Simulation summary

[GGA-PBE] intermetallic Hf4TaCuAu4 in #85: atomic volume = 19 Å^3/atom
[r²SCAN] intermetallic URhSn in #189: atomic volume = 21 Å^3/atom